{"formula": "Cs2SrF4", "sg": "I4/mmm", "xc": "r2SCAN+D4", "volume [Å³/atom]": 23.8}
{"formula": "ordered TiGa0.5Al1.5", "sg": "R-3m, no. 166", "xc": "HSE06", "volume [Å³/atom]": 15.6}
{"formula": "HgBe2Zn2STe4", "sg": "P1, no. 1", "xc": "r2SCAN", "hole mass (harmonic mean over directions) [m_e]": 0.347}
{"formula": "TaPd9Ga2", "sg": "I4/mmm", "case": "I4/mmm order with 56% unlike pairs", "xc": "PBEsol", "formation energy [eV/atom]": -0.54}
{"formula": "Rb2TeO2F4", "sg": "I4/m", "xc": "evGW@r2SCAN", "onset of strong absorption (10 per μm) [eV]": 9.421, "reflectance at 589 nm [%]": 2.871, "refractive index at 589 nm": 1.408, "extinction coefficient at 589 nm": 0.000, "refractive index at 193 nm": 1.467, "extinction coefficient at 193 nm": 0.000}
{"formula": "Ta3Ir2", "sg": "P4/mmm", "xc": "SOGGA11", "density of states within about 0.2 eV of the Fermi level [states/eV per atom]": 0.852}
{"formula": "indium bismuthide", "sg": "P2/m, no. 10", "case": "P2/m ordering, 42% unlike pairs", "xc": "SCAN", "remark": "doubtful: it includes the strain energy of another functional's geometry", "energy relative to the P2/m order with 50% unlike pairs [meV/atom]": 12.44}
{"formula": "PbZnTe2", "sg": "R3m", "case": "+1% biaxial strain in the (0001) plane", "xc": "HSE06+D3", "strain normal to the (0001) plane [%]": -0.922}
{"formula": "Ag4PbGeS6", "sg": "Cm", "case": "at 8 GPa", "xc": "SOGGA", "density of states within about 0.4 eV of the Fermi level [states/eV per atom]": 0.305}
{"formula": "Ba2ScAl3O8", "sg": "P3, no. 143", "xc": "PBEsol", "calculated smallest direct gap [eV]": 3.899}
{"formula": "HfTe", "sg": "P4/nmm, no. 129", "case": "biaxially strained by +2.4% in the (001) plane", "xc": "r2SCAN+D3(BJ)", "lattice constant a [Å]": 3.792, "lattice constant c [Å]": 6.977, "density [g/cm³]": 10.13, "mean distance to the nearest neighbour [Å]": 2.956, "shortest distance from Hf to its first shell of neighbours [Å]": 2.956, "longest distance from Hf to its first shell of neighbours [Å]": 3.203}
{"formula": "Ti4MoGeSi2", "sg": "Cmmm, no. 65", "xc": "PBEsol", "volume [Å³/atom]": 14.6}